DFT results

When a bilayer of GaSe-type GaInSe2 (Se-Ga-In-Se from the bottom) on ZrSe2 in AbC BccB stacking (site letters run upward, cations lowercase and anions uppercase, layers constrained to equal in-plane lattice constants) is calculated with r²SCAN+rVV10 (remark: not checked against measurements), the energy relative to AbC AbbA stacking is 16.10 meV per unit cell, the vertical separation between the closest atomic planes of neighboring layers is 3.257 Å, the change in electrostatic potential from the bottom vacuum to the top vacuum is -271.5 mV, the rigid-layer shear (C) mode frequency is 11.3 cm⁻¹, the out-of-plane rigid-layer mode frequency is 26.9 cm⁻¹ and the sheet density of electrons donated by the lower layer to the upper layer is -0.66 ×10¹² cm⁻². When a bilayer of GaSe-type GaInS2 (S-In-Ga-S from the bottom) on PtSe2 in AbC BccB stacking (site letters run upward, cations lowercase and anions uppercase, layers constrained to equal in-plane lattice constants) is calculated with HSE06-D3(BJ) on r²SCAN+rVV10 geometries (remark: not checked against measurements; sensitive to the layer spacing, which this method didn't relax), the energy relative to AbC AbbA stacking is 8.57 meV per unit cell. We ran HSE06-D3(BJ) on r²SCAN+rVV10 geometries on a parallel bilayer of GaSe-type AlSe on SnS2 in AbC CaaC stacking (site letters run upward, cations lowercase and anions uppercase, layers constrained to equal in-plane lattice constants) (remark: not checked against measurements; sensitive to the layer spacing, which this method didn't relax) and found that its energy relative to AbC AbbA stacking is 103.99 meV per unit cell.